First-principles data

We ran HSE06 on Sb on Si's site in Si2CN4 [Aea2] (remark: this charge state isn't settled) and found that its Sb–N nearest-neighbour bond length for charge -3 is 2.01 Å and its Sb displacement from the ideal lattice site, charge state -3 is 0.92 Å. We ran HSE06 on Sb at the Al position (Sb(Al)) in ordered Sc0.125Al0.875N [Cm] (an ordered alloy, on the 2a site with 4 N neighbours at a mean 1.91 Å) and found that its Sb–N nearest-neighbour bond length for charge +2 is 1.96 Å, its Sb displacement from the ideal lattice site, charge state +2 is 0.03 Å, its Sb–N nearest-neighbour bond length for charge 0 is 2.05 Å, its Sb displacement from the ideal lattice site, charge state 0 is 0.06 Å, its Sb–N nearest-neighbour bond length for charge -1 is 2.18 Å and its Sb displacement from the ideal lattice site, charge state -1 is 0.22 Å.